{"formula": "SrCeS3", "sg": "#62", "xc": "r²SCAN shifted to the HSE06 gap", "refractive index extrapolated to infinite wavelength": 2.77, "ε_∞": 7.70, "refractive index at 589 nm": 3.45, "optical birefringence (λ → ∞)": 0.090, "birefringence at 589 nm": 0.302, "direct absorption onset at α = 1 μm⁻¹ [eV]": 1.74}